DFT results

Within rev-vdW-DF2, C49-TiSi₂(021), Si termination, with N in a subsurface interstitial site (axes a < c < b, the most weakly bound atom of an adsorbed layer of 4.9 N atoms/nm² (4 per cell), with the others left on the surface, most stable site up to 2.37 Å deep) (remark: this method missed its lab check on pure metals; the real surface would probably be partly covered by its own adatoms) is found to have an energy relative to N on the surface of 0.69 eV.

interstitially dissolved N in the subsurface region of CoSi(100) terminated by Co and Si (least tightly bound of 8 adsorbed N per cell (10.3 per nm²), incorporated at its most favorable site up to 2.15 Å into the slab, with the others kept on the surface) was studied in r²SCAN+rVV10 on rescaled rev-vdW-DF2 geometries (remark: the same calculation in rev-vdW-DF2 missed its lab check on pure metals; the slab may have a lower magnetic state; metastable, as a structure with a displaced host atom lies lower; reference state: metastable, as a structure with another adatom moved lies over 1 eV lower), where its energy relative to N on the surface equals -0.19 eV.

interstitially dissolved N in the subsurface region of TiSi(210) terminated by Si and Ti (axes b < c < a, the most weakly bound atom of an adsorbed layer of 5.1 N atoms/nm² (5 per cell), with the others left on the surface, most stable site 2.15 to 4.3 Å deep) was studied in RPBE on rescaled rev-vdW-DF2 geometries (remark: the same calculation in rev-vdW-DF2 missed its lab check on pure metals), where its energy relative to N on the surface equals 0.98 eV.

Within r²SCAN+rVV10 on rescaled rev-vdW-DF2 geometries, ferromagnetic Co(0001) with subsurface interstitial N (least strongly bound atom of the N adlayer (4.2 nm⁻², 2 per cell), lowest-energy site at a depth of 2.15 to 4.3 Å, other adatoms remaining on the surface) (remark: the same calculation in rev-vdW-DF2 missed its lab check on pure metals) is found to have an energy relative to N on the surface of 0.86 eV.